First-principles data

crystal	space group	case	method	remark	result	measured
BCT-zinc monoxide	-	(100) surface plane, slab thickness = 11.2 Å	GGA-PBE	-	ionisation energy 5.7 eV	ZnO (P63mc): ionisation energy 8 eV (approximate)
TaNb4N5	Amm2	F_N defect (site 3 of 5), F doping level: 10%	GGA-PBE	-	DOS near EF (about ±0.4 eV) 0.197 states/eV per atom	-
hexagonal close-packed osmium	-	Ir_Os defect, 1 out of 36	GGA-PBE	-	ΔE_sub -0.1 eV	-
trigonal strontium digermanide	-	-	HSE06 hybrid DFT	-	calculated band-gap energy 0.0 eV	-
LiBiSeTe	Pmn21	(100) surface plane, slab thickness = 4.5 Å	HSE06@PBE	-	ionisation energy 5.2 eV	-
chromous fluoride	P21/c	(001) surface plane, slab thickness = 4.7 Å	GGA-PBE	-	magnetization M 1.3 μB per atom	-
HfGeSi4N8	F-43m	O_N defect (next to 1 Hf and 3 Si), O doping level: 6.25%	GGA-PBEsol	-	unit-cell edge length a 8.091 angstrom; mean dopant–neighbour distance over the 4 closest atoms 1.967 angstrom; atomic volume change ΔΩ/Ω0 0.847 %	-
W4MoS10	Cm	atomically thin sheet, 2L	PBE+D3(BJ)	doubtful	electron affinity (EA) 4.0 eV	-
TiNbC	P3m1	(11-20) surface plane, slab thickness = 4.6 Å	PET-OMAD-S (machine-learned potential)	-	γ_surf 2.9 J m⁻²	-
BaSrCd4As4	P-3m1	neutral Cd_As defect (4-fold site), 30-site supercell, all Δμ = 0 relative to the elemental phases	PBEsol+D3(BJ)	doubtful: it includes the strain energy of another functional's geometry	E_form 2.8 eV	-
SiGe3O8	P3m1	-	GGA-PBEsol	-	enthalpy of formation -1.9 eV/atom	-
Cd2Sn4S3Se3	P2/m	-	PET-OMat-S (machine-learned potential)	-	volume 25 Å³/atom	-